First-principles data

* the gas-phase reaction B(NHMe)3 → BH(NHMe)2 + HN=CH2: ωB97M(2)//PBE0-D3(BJ) (remark: not checked against measurements) activation enthalpy at 298 K (one step) 319.0 kJ/mol